First-principles data

Mn_W–H_ad defect pair in a free-standing trigonal-prismatic (2H) WSe2 monolayer
functional: r²SCAN+rVV10
stable defect charge q (E_F = midgap): 0.00 e

S on W's site in free-standing monolayer WS2 (2H) under 2% biaxial compression
functional: rev-vdW-DF2
stable defect charge q (E_F = midgap): 0.00 e